DFT results

| Formula | System | Functional | Remark | Mean initial-state O 1s core-level shift (CLS) in binding energy vs. the same atoms without the defect [eV] |
|---|---|---|---|---|
| amorphous-phase InGaZnO4 | 12 non-hydroxyl O atoms (those within 4 Å of the defect) at interstitial H (charge -1; as a hydroxyl; nearest metals Zn at 2.5 Å, Zn at 2.5 Å, Ga at 2.7 Å, In at 2.9 Å and Ga at 3.0 Å) | r²SCAN | not checked against measurements; a learned potential made the glass; it may ionize in a larger cell; metals trap two of the electrons, and in HSE06 such forms are almost never as stable as charge +1; without the cell's charged background, about 0.2 eV higher per unit of positive charge | -0.05 |